LaCoPd2Ga4 [R-3m] by DFT-r2SCAN → ρλ along the worst axis 34.8 ×10⁻¹⁶ Ω m²
Y4Cu3Ga [R-3m] by DFT-r2SCAN → ρλ along the worst axis 17.7 ×10⁻¹⁶ Ω m²
monoclinic NiCoGd3 [C2/m] by DFT-r2SCAN → ρλ along the worst axis 30.4 ×10⁻¹⁶ Ω m², transport spin polarization Pt -3 %
hexagonal AuPd2Mg3Y3 [P-62m] by DFT-r2SCAN → ρλ along the worst axis 29.9 ×10⁻¹⁶ Ω m²
tetragonal InVRu2 [P4/mmm] by DFT-r2SCAN → ρλ along the worst axis 53.3 ×10⁻¹⁶ Ω m²
Sc4Zr [I4/m] by DFT-r2SCAN → ρλ along the worst axis 21.2 ×10⁻¹⁶ Ω m², transport spin polarization Pt 27 %
Mg3RhAu2Ga3 [P-62m] by DFT-r2SCAN → ρλ along the worst axis 17.4 ×10⁻¹⁶ Ω m²
orthorhombic AlZn2LaSi [Imm2] by DFT-r2SCAN → ρλ along the worst axis 44.6 ×10⁻¹⁶ Ω m²
monoclinic Al3Pd2Mg2 [C2/m] by DFT-r2SCAN → ρλ along the worst axis 23.5 ×10⁻¹⁶ Ω m²
anti-NiAs-type rhodium monoboride by DFT-r2SCAN → ρλ along the worst axis 22.7 ×10⁻¹⁶ Ω m²
orthorhombic NiCoCr [Imm2] by DFT-r2SCAN → ρλ along the worst axis 18.7 ×10⁻¹⁶ Ω m²
tetragonal InZn2Pd5Y2 [P4/mbm] by DFT-r2SCAN → ρλ along the worst axis 28.3 ×10⁻¹⁶ Ω m²
monoclinic RhFe2Zr8 [C2/m] by DFT-r2SCAN → ρλ along the worst axis 54.7 ×10⁻¹⁶ Ω m²
Y6AsTe3S2 [C2/m] by r²SCAN+rVV10 → ρλ along the worst axis 66.0 ×10⁻¹⁶ Ω m²
monoclinic Zr6C3O2N [C2/m] by DFT-r2SCAN → ρλ along the worst axis 23.2 ×10⁻¹⁶ Ω m²
hexagonal Sn7Mg12Sr2 [P-6] by DFT-r2SCAN → ρλ along the worst axis 228 ×10⁻¹⁶ Ω m²
hexagonal MnCr3Nb2 [P63/mmc] by DFT-r2SCAN → ρλ along the worst axis 28.0 ×10⁻¹⁶ Ω m²
tetragonal Sn5In4Mg [P4/mmm] by DFT-r2SCAN → ρλ along the worst axis 8.88 ×10⁻¹⁶ Ω m²
tetragonal GaPtHf4 [P4/mcc] by DFT-r2SCAN → ρλ along the worst axis 20.0 ×10⁻¹⁶ Ω m², transport spin polarization Pt 6 %
rhombohedral SnAg9Ca2 [R-3m] by DFT-r2SCAN → ρλ along the worst axis 21.3 ×10⁻¹⁶ Ω m²
hexagonal GaNi3LaB [P6/mmm] by DFT-r2SCAN → ρλ along the worst axis 21.8 ×10⁻¹⁶ Ω m²
monoclinic Co3Te2Se2 [C2/m] by DFT-r2SCAN → ρλ along the worst axis 95.3 ×10⁻¹⁶ Ω m²
orthorhombic SnGa2Ta5 [Fmmm] by DFT-r2SCAN → ρλ along the worst axis 23.6 ×10⁻¹⁶ Ω m²
rhombohedral HfAg6F12 [R-3] by DFT-r2SCAN → ρλ along the worst axis 189 ×10⁻¹⁶ Ω m², transport spin polarization Pt -100 %